Q: What does DFT-r2SCAN give for the 193Ir Mössbauer spectrum of La2IrIn (space group P4/mmm)?
A: The QS(Ir) is 1.10 mm/s, the electric field gradient (EFG) Vzz at iridium nuclei is 7.16 ×10²¹ V/m² and the electric field gradient asymmetry η at the iridium nucleus is 0.00.

Task: estimate the DFT-r2SCAN result for the 197Au Mössbauer spectrum of Ni5AuAl4 (space group P4/mmm).
Answer: QS(Au) 0.07 mm/s

Q: What does r²SCAN+rVV10 with HSE06 band edges give for a TaSe2 contact to ML BiOBr (remark: this method failed a lab check: a barrier's change between two contacts, against spectra)?
A: The n-type barrier height is 0.615 eV.

Task: estimate the HSE06+SOC result for holes in KH3F4 (space group R-3c) (remark: The holes are so heavy that they may hop rather than move in bands, which the calculation assumes).
Answer: peak thermoelectric power factor per relaxation time at 300 K 7.9 ×10¹⁰ W/(m K² s), peak thermoelectric power factor per relaxation time at 600 K 7.5 ×10¹⁰ W/(m K² s) and peak thermoelectric power factor per relaxation time at 900 K 7.4 ×10¹⁰ W/(m K² s)

Q: What does DFT-r2SCAN give for V2Ru3Ir (space group P2/m)?
A: The magnitude of the Ir quadrupole coupling constant is 222 MHz and the highest Ir NQR frequency is 111 MHz.

Q: What does DFT-r2SCAN give for Mg2InTaO6 (space group R3)?
A: The rms atomic displacement of magnesium per Cartesian direction at 298 K is 0.073 Å, the rms atomic displacement of indium per Cartesian direction at 298 K is 0.062 Å, the rms atomic displacement of tantalum per Cartesian direction at 298 K is 0.054 Å and the rms atomic displacement of oxygen per Cartesian direction at 298 K is 0.072 Å.

Task: estimate the HSE06+SOC result for holes in RbAuBr4 (space group P2_1/c).
Answer: thermopower S with 1e+18 carriers/cm³ at 300 K 723 μV/K, thermopower S with 1e+19 carriers/cm³ at 300 K 525 μV/K, thermopower S with 1e+20 carriers/cm³ at 300 K 329 μV/K and thermopower S with 1e+21 carriers/cm³ at 300 K 144 μV/K

Q: What does DFT-r2SCAN give for SrLa2Mn3O9 (space group P-3m1)?
A: The Curie temp. is 424 K, the magnetic transition temperature (MFA) is 515 K, the Weiss constant θ is 515 K, the magnon bandwidth W is 110 meV, the Dsw is 336 meV Å² and the exchange stiffness coefficient is 8.5 pJ/m.

Q: What does r²SCAN with HSE06 band edges give for Nb substituting for Ti in BaTi2O5 (space group Pnma) (Wyckoff position 4c at (0.27, 0.25, 0.9), growth conditions giving the defect its lowest formation energy)?
A: The formation energy (charge +1, Fermi level at VBM) is -3.31 eV, the formation energy (charge 0, Fermi level at VBM) is 0.68 eV and the formation energy (charge -1, Fermi level at VBM) is 4.83 eV.

Task: estimate the DFT-r2SCAN result for Ga2TiO5 (space group C2/c) (at 300 K).
Answer: 50% quantile of the κL-weighted phonon frequency distribution for a 100 nm grain size 106 cm-1 and 90% quantile of the κL-weighted phonon frequency distribution for a 100 nm grain size 340 cm-1

Task: estimate the r²SCAN+rVV10 result for Mg2MnTe3 (space group Cc).
Answer: rms displacement u_rms of Te along [100] at T = 298 K 0.132 Å, rms vibrational amplitude of Te in the b direction at 298 K 0.131 Å and r.m.s. amplitude of thermal vibration of Te along the c-axis at T = 298 K 0.132 Å

Task: estimate the r²SCAN+rVV10 with HSE06 band edges result for the K self-interstitial in KF·2H2O (space group Pmc2_1) (growth conditions most conducive to defect formation) (remark: further charges may be stable).
Answer: formation energy for EF in the middle of the band gap 0.62 eV